Calculated properties

[RPBE ΔSCF on r2SCAN+rVV10 geometries] bare (111)-oriented rhodium surface, C atom (bonded to H, C and S, and to Rh of the surface; one of 2 alike) of intact adsorbed thiophene, coverage = 1.01/nm2 (remark: not checked against measurements; at best metastable, as a reacted form is lower): core-level C 1s binding-energy shift (relative to C bonded to H, C and S in gaseous thiophene, after adding the adsorbate-free surface's work function) = -1.04 eV
[PBEsol ΔSCF on r2SCAN+rVV10 geometries] amorphous HfO2 with 6.7 OH per nm², C atom (in C3H7Cl2Si; bonded to 3 H and C) of reacted Si(nPr)Cl3 (split into C3H7Cl2Si (on O) and Cl (on Hf)), coverage 0.84 per nm² (remark: not checked against measurements; one small patch, and a learned potential made the glass; other products may be lower): core-level C 1s binding-energy shift (relative to C bonded to 3 H and C in gaseous Si(nPr)Cl3) = -1.33 eV
[PBEsol ΔSCF on r2SCAN+rVV10 geometries] hydroxylated α-Al₂O₃(0001) surface with 15.3 bridging OH groups per nm², C atom (in C8H11O2Si; bonded to 2 C and Si) of the adsorbed product of the step O-H* + SiPh(OMe)3 → O-SiPh(OMe)2* + MeOH, coverage = 0.73/nm2 (remark: not checked against measurements; the product may have lower forms): core-level C 1s binding-energy shift (relative to C bonded to 2 C and Si in gaseous SiPh(OMe)3) = -0.83 eV
[RPBE ΔSCF on r2SCAN+rVV10 geometries] bare RuAl(110), C atom (in C14H17Ru; bonded to H, 2 C and Ru; one of 4 alike) of reacted Ru(EtCp)2 (split into C14H17Ru (on Al and Ru) and H (on Ru)), coverage 1.00 per nm² (remark: not checked against measurements; other products may be lower): shift in carbon 1s binding energy from that of carbon bonded to H, 2 C and Ru in gaseous bis(ethylcyclopentadienyl)ruthenium, 1.43, 1.43 and 2.18 Å from its non-hydrogen neighbors, once the adsorbate-free surface's work function is added = -1.01 eV
[RPBE ΔSCF on r2SCAN+rVV10 geometries] Ru(0001) with one hcp-bound O atom per four top-layer Ru atoms (2×2 periodicity), C atom (bonded to 2 H and 2 C) of intact adsorbed EtCOOH, coverage = 0.99/nm2 (remark: not checked against measurements; the hole is probably overscreened in this small cell): core-level C 1s binding-energy shift (relative to C bonded to 2 H and 2 C in gaseous EtCOOH, after adding the adsorbate-free surface's work function) = -0.64 eV
[r2SCAN ΔSCF on r2SCAN+rVV10 geometries] bare W(110), C atom (in C6H5S; bonded to H and 2 C, and to W of the surface; C-C 1.44 to 1.47 Å, C-surface W 2.20 Å; one of 2 alike) of reacted PhSH (split into C6H5S (on W) and H (on W)), coverage 0.88 per nm² (remark: not checked against measurements; other products may be lower): core-level C 1s binding-energy shift (relative to C bonded to H and 2 C in gaseous PhSH, 1.39 and 1.39 Å from its heavy neighbours, after adding the adsorbate-free surface's work function) = -1.51 eV, initial-state part of the C 1s shift (relative to C bonded to H and 2 C in gaseous PhSH, 1.39 and 1.39 Å from its heavy neighbours, after adding the adsorbate-free surface's work function) = 1.21 eV, final-state (screening) part of the C 1s shift (relative to C bonded to H and 2 C in gaseous PhSH, 1.39 and 1.39 Å from its heavy neighbours, after adding the adsorbate-free surface's work function) = -2.72 eV
[HSE06 ΔSCF on r2SCAN+rVV10 geometries] bare monoclinic-phase ZrO₂ (-111) substrate, C atom (in C6H18N3Zr; bonded to 3 H and N; C-N 1.46 Å) of reacted Zr(NMe2)4 (split into C6H18N3Zr (on O and Zr) and C2H6N (on Zr)), coverage = 0.75/nm2 (remark: not checked against measurements; other products may be lower): carbon 1s binding energy minus that of carbon bonded to 3 hydrogen atoms and one nitrogen atom in gaseous Zr(NMe2)4 = -0.86 eV
[r2SCAN ΔSCF on r2SCAN+rVV10 geometries] Ir(111), with a quarter layer of O in fcc hollows (2×2), C atom (in C2H5Ga; bonded to 3 H and C) of reacted GaEt3 (split into C2H5Ga (on Ir and O), C2H5 (on O) and C2H5 (on Ir)), coverage 0.98 per nm² (remark: not checked against measurements; other products may be lower): shift in carbon 1s binding energy from that of C bonded to 3 H and C in triethylgallium (TEG) vapor, once the pre-adsorption surface work function is added = -0.58 eV, initial-state part of the C 1s shift (relative to C bonded to 3 H and C in gaseous GaEt3, after adding the adsorbate-free surface's work function) = 1.24 eV, final-state (screening) part of the C 1s shift (relative to C bonded to 3 H and C in gaseous GaEt3, after adding the adsorbate-free surface's work function) = -1.82 eV
[r2SCAN ΔSCF on r2SCAN+rVV10 geometries] bare (111)-oriented copper surface, C atom (bonded to 3 H and P; one of 3 alike) of intact adsorbed PMe3, coverage = 1.14/nm2 (remark: not checked against measurements; the hole is probably overscreened in this small cell): core-level C 1s binding-energy shift (relative to C bonded to 3 H and P in gaseous PMe3, after adding the adsorbate-free surface's work function) = -0.50 eV, final-state (screening) part of the C 1s shift (relative to C bonded to 3 H and P in gaseous PMe3, after adding the adsorbate-free surface's work function) = -2.07 eV
[RPBE ΔSCF on r2SCAN+rVV10 geometries] bare TiN(100), C atom (bonded to O and Ru) of intact adsorbed tricarbonyl(2,3-dimethylbutadiene)ruthenium, coverage 0.86 per nm² (remark: not checked against measurements): C 1s XPS chemical shift vs. C bonded to O and Ru in the free Ru(dmbd)(CO)₃ molecule, corrected by adding the bare surface's work function = -3.83 eV
[HSE06 ΔSCF on r2SCAN+rVV10 geometries] bare Si(100), with buckled dimers (p(2×2)), C atom (in C6H15O3Si; bonded to 3 H and C; one of 3 alike) of reacted Si(OEt)4 (split into C6H15O3Si (on Si) and C2H5O (on Si)), coverage 0.85 per nm² (remark: not checked against measurements; other products may be lower): core-level C 1s binding-energy shift (relative to C bonded to 3 H and C in gaseous Si(OEt)4) = -0.26 eV
[r2SCAN ΔSCF on r2SCAN+rVV10 geometries] bare GaN(10-10), C atom (in CH3; bonded to 3 H, and to N of the surface) of reacted InMe3 (split into CH3In (on Ga and N), CH3 (on N) and CH3 (on Ga)), coverage 1.01 per nm² (remark: not checked against measurements; other products may be lower): EB(C 1s) − EB(C 1s, C bonded to 3 H and In in gas-phase InMe3) = 1.38 eV, initial-state part of the C 1s shift (relative to C bonded to 3 H and In in gaseous InMe3) = 2.44 eV, final-state (screening) part of the C 1s shift (relative to C bonded to 3 H and In in gaseous InMe3) = -1.06 eV
[HSE06 ΔSCF on r2SCAN+rVV10 geometries] low-cristobalite SiO₂ (101) facet terminated by single silanols at 4.9/nm², C atom (in a molecule with no bond to the surface; bonded to 2 H, N and C; one of 4 alike) of intact adsorbed Hf(NEtMe)4, coverage = 0.61/nm2 (remark: not checked against measurements; at best metastable, as a reacted form is lower): C 1s XPS peak shift in binding energy, referenced to C with bonds to 2 H, N and C in Hf(NEtMe)4 vapour = 0.07 eV
[PBEsol ΔSCF on r2SCAN+rVV10 geometries] bare (110)-oriented molybdenum surface, C atom (bonded to H, 2 C and Mo, and to 2 Mo of the surface) of intact adsorbed Mo(C6H6)2, coverage = 0.89/nm2 (remark: not checked against measurements; partly dissociated, with a bond stretched by over 18%; at best metastable, as a reacted form is lower): core-level C 1s binding-energy shift (relative to C bonded to H, 2 C and Mo in gaseous Mo(C6H6)2, after adding the adsorbate-free surface's work function) = -0.28 eV
[HSE06 ΔSCF] nitrided SiO₂ film on the polar 4H-SiC surfaces, C atom (bonded to 1 C at 1.69 Å and 3 Si at 1.91 to 1.96 Å; bonded to the added C; 6.3 Å into the 4H-SiC from the interface at the Si face (0001) of 4H-SiC) at C on Si's site (charge 0; 5.8 Å into the 4H-SiC from the interface at the Si face (0001) of 4H-SiC) in a stack (remark: atoms' shifts narrowly missed their lab check; one small model of the interface): change in the same atom's C 1s binding energy on introducing the defect = 0.65 eV
[r2SCAN ΔSCF on r2SCAN+rVV10 geometries] bare, unpassivated amorphous InGaZnO₄, C atom (bonded to 3 H and C) of intact adsorbed Pt(MeCp)Me3, coverage = 0.86/nm2 (remark: not checked against measurements; one small patch, and a learned potential made the glass): core-level C 1s binding-energy shift (relative to C bonded to 3 H and C in gaseous Pt(MeCp)Me3) = 0.33 eV, initial-state part of the C 1s shift (relative to C bonded to 3 H and C in gaseous Pt(MeCp)Me3) = 1.46 eV, final-state (screening) part of the C 1s shift (relative to C bonded to 3 H and C in gaseous Pt(MeCp)Me3) = -1.13 eV
[PBEsol ΔSCF on r2SCAN+rVV10 geometries] NiSi(010) (clean surface, Pnma indexing, b = shortest axis), C atom (bonded to 2 H, N and C) of intact adsorbed HNEtMe, coverage = 0.89/nm2 (remark: not checked against measurements; the thin slab distorts; the surface is metastable, as it has a lower form): core-level C 1s binding-energy shift (relative to C bonded to 2 H, N and C in gaseous HNEtMe, after adding the adsorbate-free surface's work function) = -0.34 eV
[PBEsol ΔSCF on r2SCAN+rVV10 geometries] bare C54-TiSi2(001), C atom (bonded to H, C and N) of intact adsorbed pyrrole, coverage 0.64 per nm² (remark: not checked against measurements; the thin slab distorts; the surface is metastable, as it has a lower form): core-level C 1s binding-energy shift (relative to C bonded to H, N and C in gaseous pyrrole, after adding the adsorbate-free surface's work function) = -1.77 eV
[RPBE ΔSCF on r2SCAN+rVV10 geometries] bare (110)-oriented tantalum surface, C atom (in C2H5O; bonded to 3 H and C) of reacted EtOH (split into C2H5O (on Ta) and H (on Ta)), coverage = 0.81/nm2 (remark: not checked against measurements; other products may be lower): core-level C 1s binding-energy shift (relative to C bonded to 3 H and C in gaseous EtOH, after adding the adsorbate-free surface's work function) = -1.06 eV
[PBEsol ΔSCF on r2SCAN+rVV10 geometries] dimer-reconstructed Si₀.₅Ge₀.₅(100) bearing OH on Si and H on Ge in all dimers, in an alternating left-right pattern along the row, C atom (in C2H4O2; bonded to 2 O and C, and to Ge of the surface) of reacted acetic acid (inserted into a surface Ge-Si bond), coverage = 0.82/nm2 (remark: not checked against measurements; one random arrangement of the alloy; other products may be lower): C 1s binding energy minus that of C bonded to 2 O and C in gaseous AcOH = -3.37 eV
[PBEsol ΔSCF on r2SCAN geometries] 4H-silicon carbide (space group P6₃mc, hexagonal), tantalum interstitial, 4H polytype, charge +1, atom: C with 3 Si at 1.81 to 1.90 Å and 1 Ta at 2.12 Å, 2.1 Å from the defect (remark: such values missed their lab check): C 1s binding energy shift with respect to the corresponding site in the pristine bulk = 0.06 eV, C 1s XPS chemical shift vs. the mean of all carbon sites in the defect-free crystal = 0.03 eV